{"compound": "(0001) surface of ruthenium with every fcc hollow occupied by one hydrogen atom", "system": "surface Ru atom (bonded to 3 H and 9 Ru, and to Si of the adsorbate; 0.2 Å above the adsorbate-free surface's top heavy atom) beside intact adsorbed SiCl2, at a coverage of 0.99/nm²", "method": "RPBE ΔSCF on r²SCAN+rVV10 geometries", "remark": "its lab check passed, but had no case like this; a bond of the surface opens", "EB(Ru 3d5/2) (EF = 0, calibrated to one experimental line) [eV]": 280.01, "Ru 3d5/2 CLS relative to the substrate component [eV]": 0.02}